Compound, Case, Method, Remark, BE(Ru 3d5/2) relative to the Fermi edge with single-line experimental calibration [eV], XPS chemical shift of Ru 3d5/2 from the substrate component [eV], Initial-state contribution to the Ru 3d5/2 core-level shift relative to the substrate peak [eV], Final-state term of ΔE_B(Ru 3d5/2) relative to the substrate peak [eV]
"Ru(0001), with a full layer of H in fcc hollows", "surface Ru atom (bonded to 4 H and 9 Ru, and to Al of the adsorbate; 0.2 Å above the adsorbate-free surface's top heavy atom; one of 2 alike) beside intact adsorbed AlH3(NMe3), coverage 0.99 per nm²", r2SCAN ΔSCF on r2SCAN+rVV10 geometries, "its lab check passed, but had no case like this", 279.97, -0.03, -0.13, 0.10